First-principles data

Formula; Case; Method; Remark; Gibbs energy of the fifth transition state relative to the separated reactants (2 H transfers, 25 °C) [kJ/mol]; Gibbs energy of the fifth intermediate relative to the separated reactants (adduct, 25 °C) [kJ/mol]; Gibbs energy of the sixth transition state relative to the separated reactants (Ge-O breaks, 25 °C) [kJ/mol]; Gibbs energy of the product complex relative to the separated reactants (25 °C) [kJ/mol]
Ge-O bond breaking by OH⁻(aq) in GeO2 modeled as a Ge(OH)F2-OGe(OH)3 cluster; with 3 extra explicit water molecules and 1 M etchant, via an associative route; ωB97M-V/C-PCM//B3LYP-D4; this method missed its lab check; -63.3; -83.1; -82.9; -108.2